* elementary step CH3OH* ⟶ CH3O* + H* on a Ru(10-15) surface precovered with trimethylenemethane, C(CH2)3, at 2.2 nm⁻², 1.35 nm² cell, tmm: trimethylenemethane: optB88-vdW//rev-vdW-DF2 (remark: the same calculation in rev-vdW-DF2 missed its lab check on clean surfaces' barriers; the layer has a lower arrangement that the search missed; counts from the reactant's rearranged layer; the top may be too high, as its layer is in a higher form than the reactant's; the search may have missed a lower arrangement of the layer) change in transition-state energy from the clean surface, with both energies relative to the gas 0.20 eV
* reaction Ti(N(CH3)2)2Cl2* → Ti(N(CH3)2)Cl2* + N(CH3)2* on Si-terminated C54-TiSi2(111) precovered with 8.8 Si per nm², cell cross-section 1.36 nm^2: RPBE//rev-vdW-DF2 (remark: DFT didn't follow the whole path; it binds differently on the clean surface) change in transition-state energy from the clean surface, with both energies relative to the gas 0.79 eV
* reaction MoCp(CO)2(NO)* → Mo(cyclo[CCHCHCHCH])(CO)2(NO)* + H* on Mo(321) precovered with 10.8 NH per nm², cell cross-section 1.67 nm^2: r2SCAN+rVV10//rev-vdW-DF2 (remark: the same calculation in rev-vdW-DF2 missed its lab check on clean surfaces' barriers; the barrier may be far too high, as the path may not begin at the reactant's lowest pose; it binds differently on the clean surface) change in transition-state energy from the clean surface, with both energies relative to the gas 4.89 eV
* reaction MoH2Cp2* → MoH2(cyclo[CCHCHCHCH])(Cp)* + H* on Si-terminated tetragonal MoSi2(112) precovered with 3.0 (Cp) per nm², cell cross-section 1.65 nm^2: optB88-vdW//rev-vdW-DF2 (remark: the same calculation in rev-vdW-DF2 missed its lab check on clean surfaces' barriers; the search may have missed a lower arrangement of the layer; it binds differently on the clean surface) change in transition-state energy from the clean surface, with both energies relative to the gas 0.35 eV
* the reaction Rh(CH2CHCHCH2)(Cp)* + O* → Rh(cyclo[CCHCHCHCH])(CH2CHCHCH2)* + OH* on Rh(111) precovered with 10.2 O per nm², 1.57 nm² cell: rev-vdW-DF2 (remark: this method missed its lab check on clean surfaces' barriers; the barrier may be too high, as the path starts above the reactants' lowest state; the clean surface's cell may differ in width; it binds differently on the clean surface) change in transition-state energy from the clean surface, with both energies relative to the gas 2.50 eV
* reaction Ni(tmeda)Cl2* → Ni(CH3N(CH2)CH2CH2N(CH3)CH3)Cl2* + H* on Ni/Si-terminated NiSi(111) precovered with 7.8 Ni per nm², 1.54 nm² cell, tmeda: tetramethylethylenediamine: rev-vdW-DF2 (remark: this method missed its lab check on clean surfaces' barriers; the clean surface's value is doubtful; it binds differently on the clean surface) change in transition-state energy from the clean surface, with both energies relative to the gas -1.12 eV
* Si2Cl6* → SiCl2SiCl3* + Cl* on Si-terminated PtSi(011) (b < a < c) with 17.7 Pt nm⁻² preadsorbed, cell cross-section 1.58 nm^2: rev-vdW-DF2 (remark: this method missed its lab check on clean surfaces' barriers; it binds differently on the clean surface) change in transition-state energy from the clean surface, with both energies relative to the gas -0.52 eV
* reaction CoCp2* → Co(cyclo[CCHCHCHCH])(Cp)* + H* on Co/Si-terminated CoSi(100) precovered with 10.2 H per nm², cell cross-section 1.56 nm^2: optB88-vdW//rev-vdW-DF2 (remark: the same calculation in rev-vdW-DF2 missed its lab check on clean surfaces' barriers; it binds differently on the clean surface) change in transition-state energy from the clean surface, with both energies relative to the gas 0.44 eV
* reaction Ir(CH2CHCHCH2)(Cp)* → Ir(cyclo[CCHCHCHCH])(CH2CHCHCH2)* + H* on Ir(111) precovered with 1.9 (Cp) per nm², cell cross-section 1.61 nm^2: r2SCAN+rVV10//rev-vdW-DF2 (remark: the same calculation in rev-vdW-DF2 missed its lab check on clean surfaces' barriers; the layer has a lower arrangement that the search missed; it binds differently on the clean surface) change in transition-state energy from the clean surface, with both energies relative to the gas 0.09 eV
* dissociation of adsorbed SiH3N(CH3)2 into adsorbed N(CH3)2 and SiH3 on the Si-terminated (112) surface of tetragonal WSi2 carrying 6.4 Br atoms per nm², cell cross-section 1.24 nm^2: r2SCAN+rVV10//rev-vdW-DF2 (remark: the same calculation in rev-vdW-DF2 missed its lab check on clean surfaces' barriers; the layer has a lower arrangement that the search missed; the surface itself rearranges; it binds differently on the clean surface) change in transition-state energy from the clean surface, with both energies relative to the gas 2.03 eV
* the reaction SiH2Cl2* → SiHCl2* + H* on Ni-terminated δ-Ni2Si(100) (axes b < a < c) precovered with 22.9 Ni per nm², 1.05 nm² cell: rev-vdW-DF2 (remark: this method missed its lab check on clean surfaces' barriers; the saddle is mainly another motion than the bond's breaking; it binds differently on the clean surface) change in transition-state energy from the clean surface, with both energies relative to the gas 0.87 eV
* reaction Co(iPr-amd)2* → Co(CH3CH(CH3)NC(CH2)NCH(CH3)CH3)(iPr-amd)* + H* on Si-terminated CoSi2(111) precovered with 16.1 Si per nm², 1.49 nm² cell, iPr-amd: N,N'-diisopropylacetamidinate: r2SCAN+rVV10//rev-vdW-DF2 (remark: the same calculation in rev-vdW-DF2 missed its lab check on clean surfaces' barriers; the clean surface was searched harder than the layer; may be bound too weakly, as this method favours another spin; it binds differently on the clean surface) change in transition-state energy from the clean surface, with both energies relative to the gas 1.75 eV